According to r²SCAN+rVV10, (001)-oriented polar orthorhombic Hf₀.₅Zr₀.₅O₂ (space group Pca2_1) between short-circuited titanium-terminated TiN(111) electrodes (8 cation planes thick, ordered alloy, rock-salt TiN strained to fit the film, abrupt single-domain model, polarization counted from cubic fluorite, with 1/2 O added for each outermost cation at its top interface, polarized away from the top interface, planes counted from the interface that the polarization points away from) (remark: not checked against measurements; the film became distorted at an interface) has a Bader charge averaged over the cations in cation plane 7 of 2.53 e and a Bader charge averaged over the cations in cation plane 8 of 1.96 e. At the r²SCAN+rVV10 level, a shorted capacitor of wurtzite Al0.67Sc0.33N (0001) between Pt(111) electrodes (8 cation planes thick, ordered alloy with zigzag chains of the rarer cation, fcc Pt strained to fit the film, single domain, with 1 N added for each outermost cation at its top interface, polarized toward the top interface, planes counted from the interface that the polarization points away from) (remark: not checked against measurements) shows a Bader charge averaged over the cations in cation plane 7 of 2.23 e and a Bader charge averaged over the cations in cation plane 8 of 2.24 e.